When tetragonal CrRuIr₂ (space group No. 123) is calculated with DFT (LDA), the magnetic moment is 0.2 μB/atom.
When tetragonal Cr₄InGa (space group No. 129) is calculated with DFT (PBEsol) (remark: doubtful), the magnetic moment is 0.1 μB/atom.
When FeSnAl (space group I4mm) is calculated with PBEsol+SOC, the magnetic moment is 0.3 μB/atom.
We ran DFT (r2SCAN) on tetragonal Fe₂NiZnC (space group No. 123) and found that its magnetic moment is 1.0 μB/atom.
When tetragonal Y₂Ni₃MnGe₄ (space group No. 115) ((001) in-plane biaxial strain of -2.4%, no out-of-plane cell relaxation) is calculated with DFT (r2SCAN), the magnetic moment is 0.3 μB/atom.
When CoPdNi4 (space group C2/m) (+3% uniaxial strain along [100], other dimensions held) is calculated with DFT (PBEsol), the magnetic moment is 0.8 μB/atom.
We ran DFT (r2SCAN) on GdCu2 (space group Imma) and found that its magnetic moment is 2.5 μB/atom.
When rhombohedral V₃RhGaTe₈ (space group No. 160) is calculated with DFT (PBEsol), the magnetic moment is 0.1 μB/atom.